{"formula": "AuRh7", "sg": "Fm-3m", "xc": "GGA-PBEsol", "isotropic Poisson ratio (VRH)": 0.288, "polycrystalline P-wave velocity [km s⁻¹]": 5.789, "transverse acoustic velocity vT in polycrystalline form [km s⁻¹]": 3.160, "θD from the mean sound velocity [K]": 436.1}
{"formula": "KRuO3", "sg": "P21/c", "xc": "GGA-PBEsol", "V/N [Å3/atom]": 20}